V_Pt (q = 0) in tetragonal Ca3YPt4 (space group I4/mmm, tetragonal) (32-atom host supercell, chemical potentials taken from the elemental phases) was studied in vdW-DF3-opt1 (remark: doubtful: it includes the strain energy of another functional's geometry), where its defect formation enthalpy ΔH_f equals 1.64 eV.
Within OFR2, As_S (q = 0) in rhombohedral As2SSe2 (space group R-3m, rhombohedral) (35-atom host supercell, chemical potentials taken from the elemental phases) (remark: doubtful: it includes the strain energy of another functional's geometry) is found to have a defect formation enthalpy ΔH_f of 1.03 eV.
Within MS1, Sn substituting for Sb in GaAl3Sb4 (space group I-42m) (1 in 20) (remark: doubtful: it includes the strain energy of another functional's geometry) is found to have an energy of substitution of 1.16 eV.
Within r2SCAN, V_O (q = 0) (site 2 of 5) in tetragonal HZO (space group I41md, tetragonal) (48 atoms/cell) is found to have a displacement d_max of the most displaced host atom of 0.088 Å.
Within HSE06, tetragonal CaMg5Y4 (space group P4/mmm, tetragonal) is found to have a calculated energy band gap of 0.00 eV.
Within mBEEF, hexagonal TaCrAlC (space group P63mc, hexagonal) (remark: doubtful: it includes the strain energy of another functional's geometry) is found to have a formation energy from the elements of -0.21 eV per atom.
Within r2SCAN, a neutral N vacancy (site 2 of 4) in ZrTi2N3 (space group P-3m1) (48-atom cell) is found to have an average outward breathing displacement of the defect's nearest neighbours of 0.078 Å and a displacement d_max of the most displaced host atom of 0.081 Å.
Within HSE06, monoclinic NiNbO4(001) (space group C2/m, monoclinic) (12.2 Å thin film) is found to have a density of states N(E) averaged over approximately E_F ± 0.2 eV of 0.046 states/eV per atom, a spin polarization P close to the Fermi level of 100 % and a largest local magnetic moment (spin contribution) of 1.343 μB.
La2CuNiRu2Ge4 (space group C222) was studied in PBEsol, where its density of states N(E) averaged over approximately E_F ± 0.4 eV equals 0.709 states/eV per atom, its Voigt–Reuss–Hill shear modulus equals 52.15 GPa, its modulus of elasticity (Hill average) equals 136.5 GPa, its maximum zone-centre phonon frequency ω_max of the modelled cell equals 265.8 cm-1, its E_mix (ref. LaNiRuGe2 and LaCuRuGe2, both I-4m2) equals 0.366 meV per atom and its polycrystalline Poisson's ratio ν (Hill average) equals 0.308.
Within PET-OMAD-S (machine-learned potential), hexagonal Y3Sc3RhPbSi (space group P-6, hexagonal) is found to have a Voigt–Reuss–Hill shear modulus of 36.67 GPa, a modulus of elasticity (Hill average) of 93.46 GPa, a maximum zone-centre phonon frequency ω_max of the modelled cell of 238.4 cm-1, an E_mix (ref. Y3Sc3RhSi2 and Y3Sc3RhPb2, both P-62m) of 3.816 meV per atom, a polycrystalline Poisson's ratio ν (Hill average) of 0.275 and a longitudinal wave velocity of the polycrystalline aggregate of 4.473 km s⁻¹.
Within r2SCAN, the (110) surface of Y3Cu (space group P4/mmm) (4.9 Å film) is found to have an E_vac − E_F of 2.84 eV.
RhPd3Au5 (space group Imm2) was studied in MS-PBEl (remark: doubtful: it includes the strain energy of another functional's geometry), where its formation energy from the elements equals 0.00 eV per atom.
Within r2SCAN, a neutral Nb vacancy (3-fold site) in Nb5B2As (space group Fmmm) (32-atom cell) is found to have an average outward breathing displacement of the defect's nearest neighbours of 0.051 Å and a displacement d_max of the most displaced host atom of 0.120 Å.
Within HSE06, tetragonal SrSc2In3(101) (space group P4/mmm, tetragonal) (3.5 Å thin film) is found to have an E_vac − E_F of 3.47 eV.
orthorhombic Ti3W4(010) (space group Fmm2, orthorhombic) (11.3 Å thin film) was studied in PBEsol, where its density of states N(E) averaged over approximately E_F ± 0.2 eV equals 1.265 states/eV per atom.
Within PBEsol, tetragonal RhNiCu2 (space group I-4m2, tetragonal) is found to have a density of states N(E) averaged over approximately E_F ± 0.4 eV of 1.151 states/eV per atom, a spin polarization P close to the Fermi level of -26.94 % and a largest local magnetic moment (spin contribution) of 0.558 μB.
Cu_Pt in triclinic Ca3PtZn3 (space group P-1, triclinic) (substitution level 1/4) was studied in PBEsol, where its energy of substitution equals 1.72 eV.
hexagonal La3NiIr2Zn3 (space group P-62m, hexagonal) was studied in optB88-vdW (remark: doubtful: it includes the strain energy of another functional's geometry), where its formation energy from the elements equals -0.62 eV per atom.
Within PBEsol, trigonal Cs2BiF6(10-10) (space group P-3m1, trigonal) (16.8 Å thin film) (remark: doubtful: the average over energy may be far from the value at the Fermi level itself, and can even change the other way) is found to have a density of states N(E) averaged over approximately E_F ± 0.2 eV of 0.559 states/eV per atom.
A neutral Ca vacancy (site 1 of 2) in Ca2HfZrSb4 (space group P2/m) (32-atom cell) was studied in MS-PBEl, where its density of states N(E) averaged over approximately E_F ± 0.4 eV equals 0.285 states/eV per atom.
K_Ca in scheelite-type calcium molybdate (substitution level 1/4) was studied in PBEsol, where its net μ_spin per cell equals 0.993 μB and its largest local magnetic moment (spin contribution) equals 0.087 μB.
Within mTASK, a sheet of WSSe (space group Pnnm) (2 layers) is found to have a hole effective mass m_h* harmonically averaged over directions of 0.971 m₀.
Mg_Si (q = 0) (4-fold site) in tetragonal Ba2MgAu4Si3 (space group P-4m2, tetragonal) (40 atoms/cell) was studied in PBEsol, where its density of states N(E) averaged over approximately E_F ± 0.4 eV equals 0.452 states/eV per atom.
Within PBEsol, F_O in rhombohedral Sr3NiPbO6 (space group R-3c, rhombohedral) (substitution level 1/24) is found to have a net μ_spin per cell of 8.924 μB and a largest local magnetic moment (spin contribution) of 1.539 μB.
Within HSE06, Pd7Au (space group Fm-3m) is found to have a formation energy from the elements of -0.03 eV per atom.
tetragonal CoPt(100) (space group P4/nmm, tetragonal) (10.7 Å thin film) was studied in HSE12s (remark: doubtful: the cells may be in different spin or electronic states, so their differences needn't come from the stated change), where its density of states N(E) averaged over approximately E_F ± 0.2 eV equals 0.295 states/eV per atom, its spin polarization P close to the Fermi level equals -8.60 % and its largest local magnetic moment (spin contribution) equals 2.551 μB.
Within HISS, Bi_Pt in L12 Fe3Pt (substitution level 1/8) (remark: doubtful: the cells may be in different spin or electronic states, so their differences needn't come from the stated change) is found to have a density of states N(E) averaged over approximately E_F ± 0.4 eV of 0.217 states/eV per atom, a spin polarization P close to the Fermi level of -8.79 %, a net μ_spin per cell of 77.16 μB and a largest local magnetic moment (spin contribution) of 3.322 μB.
Within PBEsol, orthorhombic CsPdCl3(110) (space group Ibam, orthorhombic) (8.3 Å thin film) is found to have an E_vac − E_CBM of 4.24 eV.
Within r2SCAN+rVV10, V_Ni (q = 0) (site 3 of 3) in rhombohedral PtNi3O6 (space group R3, rhombohedral) (40 atoms/cell) is found to have a net μ_spin per cell of 0.000 μB and a largest local magnetic moment (spin contribution) of 1.567 μB.
Within HSE06, monoclinic Ca3SnPb2Hg3O6Cl6 (space group Cm, monoclinic) is found to have a calculated energy band gap of 3.26 eV.
V_Ga (q = 0) (site 2 of 2) in tetragonal MnRh4NiGa2 (space group P4/mmm, tetragonal) (32 atoms/cell) was studied in BEEF-vdW, where its density of states N(E) averaged over approximately E_F ± 0.4 eV equals 0.851 states/eV per atom, its spin polarization P close to the Fermi level equals 9.47 %, its net μ_spin per cell equals 23.89 μB and its largest local magnetic moment (spin contribution) equals 3.376 μB.
tetragonal VCr7(100) (space group I4/mmm, tetragonal) (6.0 Å thin film) was studied in r2SCAN, where its surface energy σ equals 3.61 J/m2.